Calculations on the reaction C2* → 2 C* on Ni-terminated δ-Ni2Si(100) (axes b < a < c) with rev-vdW-DF2 (remark: the surface itself rearranges) yield a C-C distance in the transition state (breaking bond) of 2.20 Å, a magnitude of the transition state's imaginary frequency (rigid slab) of 284 cm-1, a net Bader charge on the adsorbate in the transition state of -1.67 e and a zero-point correction to the forward barrier of -0.05 eV.

Calculations on CH₃CCH on Co(0001) with rev-vdW-DF2 yield a zero-point energy change on adsorption of 0.03 eV, a net Bader charge on the adsorbate of -0.68 e, a work function change on adsorption (one adsorbate per 0.85 nm²) of -0.67 eV and a highest harmonic wavenumber of the adsorbate of 2993 cm-1.

Calculations on Ir_4 cluster on monolayer WSe₂ (lowest-lying isomer found, unreacted with the support) with rev-vdW-DF2 (remark: the same calculation in r2SCAN+rVV10 missed its lab check) yield a binding energy per atom against isolated adatoms (positive if bound) of 1.52 eV, an energy to detach one atom as an isolated adatom of 2.43 eV, an energy per atom relative to the bulk metal of 3.35 eV and a binding energy per atom against free atoms (positive if bound) of 4.36 eV.

Calculations on an interstitial O₂ molecule in amorphous In-Ga-Zn oxide (In:Ga:Zn = 1:1:2) (site bordering a void, geometry at charge 0: spin-triplet O₂, one O without metal bonds, the other with d(O–Zn) = 2.46 Å) with DFT-r2SCAN (remark: a learned potential made the glass; not checked against measurements, and a related check on crystals missed; one site in one model) yield a transition level below conduction band (0/-2) of 0.18 eV, a transition level below conduction band (0/-1) of 0.14 eV and a transition level below conduction band (-1/-2) of 0.21 eV.

Calculations on AlN (wurtzite), Er content 41.7% of cation sites (σ = 0, single SQS configuration, Al₂₈Er₂₀N₄₈) with DFT-HSE06 (remark: the same calculation in r2SCAN+rVV10 missed its lab check) yield an electromechanical coupling kt² of 17.6 %.

With ωB97M-V//ωB97X-D3(BJ), we obtain for gaseous ZrF(NMe2)2⁻ (singlet, anion of: bis(dimethylamido)fluorozirconium) an electronic energy of the triplet relative to the singlet of 0.50 eV.

With rev-vdW-DF2, we obtain for CH₂CH on Mo(110) (remark: some starts fell apart, so it may be short-lived) a net Bader charge on the adsorbate of -1.00 e, a work function change on adsorption (one adsorbate per 1.12 nm²) of -0.27 eV and a highest harmonic wavenumber of the adsorbate of 2956 cm-1.

Calculations on oxygen vacancy in low-density amorphous InGaZnO₄ (5.24 g/cm³) (N = 168 atoms, sample 8, EF − E_CBM = 0, with respect to ½O₂) with HSE06 (relaxed in HSE06) (remark: a learned potential made the glass; not checked against measurements) yield a formation energy at the most stable site (charge +2) of 2.72 eV.